DFT results

optB88-vdW predicts that a (110) slab of orthorhombic MnCuBaSe3 (space group Cmcm, No. 63) (11.4 Å film) has a workfunction of 4.28 eV.
MACE-MPA-0 (machine-learned potential) gives monoclinic TiTa2O6 (space group Cm, No. 8) a volume per atom of 11.7 Å³/atom.
r²SCAN gives the point defect Ge_C in tetragonal Zr4CN3 (space group P4/mmm, No. 123) (1 in 4) a density of states within about 0.4 eV of the Fermi energy of 0.301 states/eV per atom.
r²SCAN gives the point defect Al_Sb^{0} (site 4 of 4) in trigonal Al3GaSb4 (space group P3m1, No. 156) (32-atom cell) an average outward breathing displacement of the defect's nearest neighbours of -0.057 angstrom and a maximum host-atom displacement of 0.075 angstrom.
PBEsol gives the point defect Vac_O^{0} (site 2 of 4) in orthorhombic IrV2WO8 (space group Imm2, No. 44) (36-atom cell) a density of states within about 0.4 eV of the Fermi energy of 0.378 states/eV per atom, an electron spin polarization in an energy window around EF of 53.86 %, a total spin magnetic moment of the cell of 5.722 μ_B and a largest on-site spin moment of 1.000 μ_B.
HSE06 gives tetragonal Ru2TaGe (space group I4/mmm, No. 139) a calculated bandgap of 0.00 eV.
TASK gives triclinic Ag4B4TeSSe6 (space group P1, No. 1) an effective mass of electrons of 0.36 mₑ.
r2SCAN+SOC predicts that the point defect S_Se in orthorhombic Ba2SeTe (space group Pmmn, No. 59) (1 in 8) (remark: doubtful: it includes the strain energy of another functional's geometry) has a substitutional energy of 0.00 eV.